DFT results

[PBEsol] H7Rh8 [#225]: formation enthalpy = -0.02 eV atom⁻¹
[r²SCAN] BaO3Ta(210) [#221]: WF = 2.13 eV
[r²SCAN+rVV10] BaO2Y2(001) [#139]: E_surf = 0.75 J m⁻²
[r²SCAN+rVV10] AlCuGa2H3NSe5(010) [#31]: E_surf = 0.20 J m⁻²
[r²SCAN] HfN12Y10 [#8]: net magnetization = 0.00 μB/atom
[r²SCAN] Ca2GeNa4Se2 [#164]: calculated density = 2.67 g/cm³, decomposition energy (negative if stable) = 29 meV per atom, cohesive energy = 3.01 eV atom⁻¹
[r²SCAN+rVV10] Ca3O6PdSn [#15]: net magnetization = 0.00 μB/atom
[HSE06, as a correction to r²SCAN+U+rVV10] WTeO6 [R-3], (01-12) surface (remark: about 0.5 eV more on a face of like energy): HSE06 ionisation potential (IP) = 9.50 eV, HSE06 electron affinity of the most stable surface = 6.05 eV
[r²SCAN] Hf3O(11-26) [#167]: E_surf = 2.24 J m⁻²
[r²SCAN] Hf2SbAs [Amm2] (remark: the magnetic order is undecided): net magnetization = 0.03 μB/atom
[r²SCAN] AsEr [#225] (remark: 4f levels left out): theoretical energy gap = 0.00 eV
[r²SCAN+U] Ga3NiO16V4 [#2], element: O: surface V_O formation energy = -0.09 eV
[r²SCAN] Cl2Cu2O [#70], V_Cu^0, μ_Cu at the Cu-rich limit: defect formation enthalpy ΔHf = 2.52 eV
[r²SCAN] Be2BPN4 [P21/c]: theoretical min. direct gap = 5.73 eV
[HSE06] TaPtAl [F-43m]: theoretical energy gap = 1.21 eV
[r²SCAN] B4CaMo [#55]: bulk modulus = 186 GPa